We ran GGA-PBE on As$_3$Br$_2$Ca$_6$Cl (space group P31m) (remark: doubtful) and found that its hole conductivity effective mass (directional harmonic mean) is 1.032 m0. When the (110) facet of tetragonal S$_2$Si (8.0 Å thick film) is calculated with PBE+D3(BJ) (remark: doubtful: it includes the strain energy of another functional's geometry), the surface energy is 0.75 J m⁻². We ran PW91 on neutral Ta on the Sc site in ScTaC$_2$ (scandium tantalum carbide) (space group R-3m) (supercell size: 28 atoms) and found that its DOS near E$_F$ (about ±0.4 eV) is 0.180 states/eV per atom. When In5GaAs2PSb3 (space group Pm) is calculated with PBE+D4 (remark: doubtful: it includes the strain energy of another functional's geometry), the formation energy referenced to the Pm phases of In$_5$GaAs$_3$Sb$_3$ and In$_5$GaP$_3$Sb$_3$ is -1.381 meV/atom. When the (100) surface of Sn (space group Imma) (14.4 Å film) is calculated with GGA-PBEsol (remark: doubtful: the k-mesh, or the interpolation on it, may be too coarse), the DOS near E$_F$ (about ±0.2 eV) is 0.628 states/eV per atom. We ran DFT-LDA on In$_2$AlGaO$_6$ (indium aluminum gallium oxide) (space group Cm) (remark: doubtful: it includes the strain energy of another functional's geometry) and found that its formation energy referenced to the C2/m phases of InAlO$_3$ and InGaO$_3$ is 3.707 meV/atom. We ran r²SCAN on a substitutional Nb impurity at the Zr site in ZrN (zirconium nitride) (space group P6$_3$/mmc) (1 out of 18) and found that its substitution energy is 1.36 eV. When the (100) surface of RbCuTe (space group P4/nmm) (9.4 Å film) is calculated with GGA-PBEsol, the CBM depth below vacuum is 2.28 eV. When the (100) facet of GeSnW (space group C2/m) (17.3 Å thick film) is calculated with r²SCAN, the work function φ is 4.52 eV. When the (001) facet of AgAs$_2$ (silver arsenide) (space group Pnnm) (4.5 Å thick film) is calculated with GGA-PBE, the DOS near E$_F$ (about ±0.2 eV) is 0.557 states/eV per atom. When NaLi$_3$Ga$_4$S$_8$ (sodium lithium gallium sulfide) (space group P-4) is calculated with GGA-PBEsol, the average volume per atom is 21.0 Å^3/atom. When the (010) facet of ZrTiN$_2$ (zirconium titanium nitride) (space group Pmmn) (6.6 Å thick film) is calculated with GGA-PBEsol, the mean nearest-neighbor separation is 2.115 Å, the separation of the film's two opposite outermost atomic planes is 4.590 Å and the smallest interatomic separation is 2.000 Å.